{"compound": "CuV2S4", "space_group": "Fd-3m", "method": "r2SCAN0", "magnetic moment [Bohr magnetons per atom]": 0.43}
{"compound": "Ba3Er2P4S16", "space_group": "Pbcn", "system": "on the r2SCAN structure", "method": "DD-RSH-CAM", "remark": "4f levels left out", "computed lowest direct bandgap [eV]": 4.16}